Calculated properties

monoclinic HfO2, copper in an interstitial position (Cu_i), charge 0, spin 1/2, about C1 symmetry, nucleus: Hf with 7 O at 2.08 to 2.30 Å and 1 Cu at 2.57 Å, 2.57 Å from the atom with the most spin | PBEsol on HSE06 geometries (remark: hardly checked against measurements for such a metal; this charge is never the stable one; the orbital term is left out, and may be large; the isotropic part lacks core polarization) | isotropic ¹⁷⁷Hf hyperfine coupling a: 22.3 MHz | axial ¹⁷⁷Hf hyperfine coupling b (A∥ = a + 2b): 7.53 MHz